* tetragonal CsRbK2Na4Se4 in I4mm: PBEsol+D3(BJ) (remark: doubtful: it includes the strain energy of another functional's geometry) energy of mixing from RbKNa2Se2 and CsKNa2Se2 in the P4mm structure 0.630 meV/atom